Compound  Symmetry  System  Method  Result  observed
ordered AlP$_{0.6}$Sb$_{0.4}$  #160  -  GGA-PBE  calculated smallest direct gap 0.497 eV  -
Al$_{11}$W$_2$Ti$_3$  #99  under uniaxial strain of -2.4% in the [110] direction  DFT-LDA  calculated band gap 0.00 eV  -
Al$_{10}$ReTa  #149  -  GGA-PBE  calculated band gap 0.00 eV  -
CdZnGeO4  Imma  -  DFT-LDA  electron effective mass 0.20 electron masses  -
Hf2TiS6  -  sheet  DFT-LDA  ionization energy 6.25 eV  -
Ge$_2$SiN$_4$  #160  (0001) in-plane biaxial strain of +0.75%  PBE0@PBE  calculated smallest direct gap 3.738 eV  -
CSi$_5$  #44  -  GGA-PBE  formation energy 0.13 eV per atom  -
Bi$_2$TaK$_3$O$_9$  #123  -  GGA-PBEsol  calculated band gap 0.00 eV  -
TaTiSr$_2$O$_6$  #123  under uniaxial strain of -1.5% in the [100] direction  MACE-MPA-0 (machine-learned potential)  volume 12.8 Å³ per atom  -
AlB$_2$N$_2$P  #8  -  PBE+D3(BJ)  static dielectric constant 10.0  -
Ir$_4$Eu$_3$Ge$_{16}$  #139  -  PBE+U  formation energy -0.34 eV per atom  -
ordered Sc$_{0.5}$Al$_{0.5}$N  #123  (100) in-plane biaxial strain of +1.5%  r²SCAN  hole mass (harmonic mean over directions) 0.324 m_e; energy relative to the unstrained cell 7.357 meV/atom; mean in-plane stress, positive in tension 7.938 GPa  -
BiSbSe$_3$  -  free-standing 2D crystal, biaxially strained in plane by +1%  SCAN  ionization energy 5.85 eV  -
aluminum sulfide (Al$_2$S$_3$)  #12  -  GGA-PBE  volume 19.2 Å³ per atom  -
GaBNP  P3m1  -  r²SCAN  density of states within about 0.2 eV of the Fermi level 0.140 states/eV per atom  -
NbCrPbSrO$_6$  #216  -  GGA-PBEsol  magnetic moment 0.30 μB per atom  -
Al4Ga3As7  R3m  R3m order with 29% unlike pairs  GGA-PBE  volume 23.6 Å³ per atom  -
cadmium sulfide (CdS)  #225  keeping the MnS lattice  GGA-PBEsol  bulk modulus 249 GPa  unstrained CdS (P63mc): bulk modulus 62 GPa
NiAs-type nickel bismuthide  -  -  r²SCAN  density of states within about 0.2 eV of the Fermi level 0.626 states/eV per atom; mean Fermi velocity 6.073 10⁵ m/s  -
Pb$_3$SnC$_2$Ge$_2$  #25  -  MACE-MPA-0 (machine-learned potential)  shear modulus (Hill average) 18.47 GPa; Young's modulus (Hill average) 50.21 GPa  -
ordered Ta$_{0.25}$Nb$_{0.75}$O$_2$  #10  -  GGA-PBEsol  lattice constant a 4.928 Å; lattice constant b 2.880 Å; lattice constant c 9.865 Å; density 6.968 g/cm³; mean distance to the nearest neighbour 1.998 Å; β of the conventional cell 90.05 °  -
NiZn$_2$O$_3$  #164  (0001) in-plane biaxial strain of -3%, no out-of-plane cell relaxation  DFT-LDA  largest spin moment on one atom 1.471 μB  -
SnCs$_2$Cl$_3$I$_3$  #160  -  GGA-PBEsol  electron effective mass 0.28 electron masses  -
ordered AgAl$_{0.5}$In$_{0.5}$Te$_2$  #82  (001) in-plane biaxial strain of -1.6%  HSE06@PBE  calculated smallest direct gap 1.429 eV  -